When YAuInGa4 [P4/mmm] is calculated with HSE06 (remark: doubtful: differences from other cells or methods may come from unequal k-meshes, smearings or other settings), the DOS within ~0.2 eV of EF is 0.320 states/eV per atom.